Simulation summary

We ran r2SCAN on Ba2InTiO6 (Fm-3m) and found that its mean local plus induced spin moment per O atom is 0.17 μB.

We ran r2SCAN on SrMnN2 (Cmce) and found that its mean local plus induced spin moment per Mn atom is 2.27 μB.